When intermetallic NbMo$_4$ (I4/m, tetragonal) is calculated with DFT-PBEsol, the elastic stiffness constant C$_{33}$ is 470.3 GPa, the elastic stiffness constant C$_{44}$ is 96.90 GPa, the ν$_{VRH}$ is 0.305, the longitudinal sound speed in the polycrystalline material is 6.431 km/s, the transverse sound velocity v$_t$ of the polycrystalline aggregate is 3.405 km/s and the θ$_D$ from elastic constants is 452.5 K. As measured, Nb0.2Mo0.8 (alloy, bcc, Im-3m) has a Debye temperature of 461 K (calorimetric). When the (10-10) surface of BaRh2In (P63/mmc) (8.0 Å film) is calculated with DFT-PBEsol, the DOS near E$_F$ (about ±0.2 eV) is 0.895 states/eV per atom. We ran PET-OMAD-S (machine-learned potential) on a neutral zirconium self-interstitial in face-centered cubic Zr (27-atom host supercell, chemical potentials taken from the elemental phases) and found that its formation energy is 3.5 eV. We ran DFT-HSE06 on a (110)-oriented surface of rubidium gold carbide RbAuC$_2$ (P4/mmm, tetragonal) (12.6 Å slab) and found that its average nearest-neighbor distance ⟨d$_{NN}$⟩ is 1.923 Å, its slab thickness between the outermost nuclei is 9.649 Å and its shortest interatomic distance d$_{min}$ is 1.235 Å. When the (100) surface of HfMoN2 (Pnma) (10.9 Å film) is calculated with DFT-r2SCAN, the average nearest-neighbor distance ⟨d$_{NN}$⟩ is 2.093 Å, the slab thickness between the outermost nuclei is 9.890 Å and the shortest interatomic distance d$_{min}$ is 1.870 Å. We ran DFT-PBEsol on the (110) surface of Rb2PtH6 (Fm-3m) (11.9 Å film) and found that its calculated E$_g$ (direct) is 3.888 eV. We ran MS1 on HoCrO4 (I41/amd) (remark: doubtful: it includes the strain energy of another functional's geometry) and found that its heat of formation is -2.5 eV/atom. When nickel-site palladium (site 1 of 4) in intermetallic MgSc$_3$Ni$_8$ (Cm, monoclinic) (1 out of 24) is calculated with DFT-HSE06, the energy of substitution is -0.6 eV.